DFT results

Within BEEF-vdW, a neutral vacancy on the phosphorus sublattice (site 1 of 3) in Al₇P₃As₄ in R3m (56-atom cell, μ_i = μ_i(pure element)) (remark: doubtful: it includes the strain energy of another functional's geometry) is found to have a formation energy E_f of 3.95 eV.

Sn₃Te₂S₂ in P1̄ was studied in DFT (r2SCAN), where its a equals 4.100 Å, its b equals 6.948 Å and its unit-cell parameter c equals 7.890 Å.

A neutral vacancy on the tantalum sublattice in TaSi₂ (tantalum disilicide) in P3₂12 (Ta-rich limit, 27-atom supercell) was studied in MACE-MPA-0 (machine-learned potential), where its formation energy E_f equals 3.40 eV.

Within hybrid DFT (HSE06), SmCoSb₂ in P4/nmm is found to have a net spin moment of 1.93 μB/atom.